Computed values

* a free-standing (110) film of 4 cation layers cut from polar orthorhombic (Pca21) Hf0.5Zr0.5O2, polar axis c, Hf and Zr in alternate planes, bare: HSE06 on r2SCAN+rVV10 geometries (remark: not checked against measurements; the k-mesh can miss a band edge) electron affinity (from the bulk band edge, mean of both faces) 1.13 eV
* free-standing HfO₂ slab (parent phase: polar orthorhombic Pca21, orientation: (010), cation layers: 4), bulk P along [001], H₂O surface density of 2 per 26 Å² on each of the two faces: one-shot HSE06 on r2SCAN+rVV10 orbitals and geometries (remark: not checked against measurements; sensitive to the arrangement of H; the k-mesh can miss a band edge) electron affinity (from the bulk band edge, mean of both faces) 1.74 eV
* a free-standing (-111) film of 5 cation layers cut from monoclinic (P21/c) ZrO2, with 6 H2O taken up on each face per 44 Å² cell: r2SCAN+rVV10 (remark: not checked against measurements; some molecules are loosely bound and turn easily; sensitive to the arrangement of H; the k-mesh can miss a band edge) electron affinity (from the bulk band edge, mean of both faces) 2.15 eV